Simulation summary

Crystal, Symmetry, Case, Functional, Lowest optical phonon at the zone centre (negative if imaginary) [cm⁻¹]
WPtCd, "P4/nmm, tetragonal", under biaxial strain of +3% in the (001) plane, MACE-MPA-0 (machine-learned potential), -36.48
cinnabar-type HgSe, "P3221, trigonal", -, rVV10, 29.17